{"formula": "gas-phase dissociative ionization e⁻ + SiMe3(OMe) → SiMe3 + OCH3⁺ (rearranged) + 2 e⁻", "xc": "B2GP-PLYP-D3(BJ)//ωB97X-D3(BJ)", "remark": "not checked against measurements", "E_th (thermochemical, 0 K) [eV]": 12.20}